{"compound": "Ga3AlP2Sb2", "space_group": "R3m", "system": "(11-20) surface, 6.1 Å film", "method": "BEEF-vdW", "electron affinity (EA) [eV]": 4.97}
{"compound": "rock-salt BaPo", "system": "(110) slab, 7.5 Å film", "method": "r2SCAN+D4+SOC", "electron affinity (EA) [eV]": 2.58}
{"compound": "TaNa₂RbSe₄", "space_group": "I4̄2m", "system": "(100) slab, 7.5 Å film", "method": "BEEF-vdW", "electron affinity (EA) [eV]": 3.76}
{"compound": "LiCsI₂", "space_group": "P4/nmm", "system": "(100) slab, 11.0 Å film", "method": "GGA-PBEsol", "electron affinity (EA) [eV]": 1.91}